Simulation summary

According to PBEsol on r2SCAN+rVV10 geometries, a ferroelectric Pca2_1 ZrO2(111) film sandwiched between Ru(0001) electrodes under short-circuit conditions (6 cation planes thick, hcp Ru strained to fit the film, abrupt single-domain model, polarization counted from cubic fluorite, polarized from bottom to top, with one O vacancy just above cation plane 1 from the bottom (by its place in the cubic fluorite), on a site that is threefold in the bulk, one per 46 Å², neutral cell) (remark: not checked against measurements; the vacancy moved to another sort of site, and these values are for that one) has a formation energy of a vacancy with respect to O2 at 0 K, without correction of 3.44 eV.
According to PBEsol on r2SCAN+rVV10 geometries, a shorted capacitor of wurtzite Al0.67Sc0.33N (0001) between Al(111) electrodes (8 cation planes thick, ordered alloy with zigzag chains of the rarer cation, fcc Al strained to fit the film, abrupt single-domain model, polarized from bottom to top, with one N vacancy in the outermost layer at the top interface, one per 55 Å², neutral cell) (remark: not checked against measurements; an electrode reconstructed) has a formation energy of a vacancy with respect to N2 at 0 K, without correction of 3.55 eV.
According to PBEsol with a finer k-mesh on r2SCAN+rVV10 geometries, the CoAl(110)/w-AlN(0001)/CoAl(110) heterostructure under short-circuit boundary conditions (8 cation planes thick, CsCl-type CoAl strained to fit the film, abrupt single-domain model, polarized from bottom to top, with one N vacancy in the outermost layer at the top interface, one per 42 Å², neutral cell) (remark: not checked against measurements; an energy is sensitive to spin; includes a slide or shear of the stack) has a formation energy of a vacancy with respect to N2 at 0 K, without correction of 3.09 eV.
According to RPBE on r2SCAN+rVV10 geometries, a capacitor at V = 0 (film: wurtzite Al0.67Sc0.33N (0001), both electrodes: CoSi2 (111) with Si termination) (8 cation planes thick, ordered alloy with zigzag chains of the rarer cation, fluorite-type CoSi2 strained to fit the film, abrupt single-domain model, polarized from bottom to top, with one N vacancy in the outermost layer at the top interface, one per 83 Å², neutral cell) (remark: not checked against measurements; an electrode reconstructed) has a formation energy of a vacancy with respect to N2 at 0 K, without correction of 2.85 eV.
At the r2SCAN+rVV10 level, a short-circuited W(110)/wurtzite AlN(0001)/W(110) capacitor (8 cation planes thick, bcc W strained to fit the film, abrupt single-domain model, polarized from bottom to top, with one N vacancy in the layer of cation plane 4 from the bottom, one per 42 Å², neutral cell) (remark: not checked against measurements) shows a formation energy of a vacancy with respect to N2 at 0 K, without correction of 6.03 eV, an excess Bader electron count due to the defect, summed over the bottom electrode's own atoms of 0.31 and a number of electrons donated by the defect to the top electrode's own atoms (Bader analysis) of 0.10.
According to PBEsol with a finer k-mesh on r2SCAN+rVV10 geometries, a short-circuited Al(111)/wurtzite AlN(0001)/Al(111) capacitor (8 cation planes thick, fcc Al strained to fit the film, abrupt single-domain model, polarized from bottom to top, with one N vacancy in the layer of cation plane 3 from the bottom, one per 58 Å², neutral cell) (remark: not checked against measurements; an electrode reconstructed) has a formation energy of a vacancy with respect to N2 at 0 K, without correction of 5.11 eV.
At the PBEsol on r2SCAN+rVV10 geometries level, a shorted capacitor of wurtzite Al0.67Sc0.33N (0001) between Ir(111) electrodes (8 cation planes thick, ordered alloy with zigzag chains of the rarer cation, fcc Ir strained to fit the film, abrupt single-domain model, polarized from bottom to top, with one N vacancy in the outermost layer at the top interface, one per 55 Å², neutral cell) (remark: not checked against measurements) shows a formation energy of a vacancy with respect to N2 at 0 K, without correction of 2.03 eV.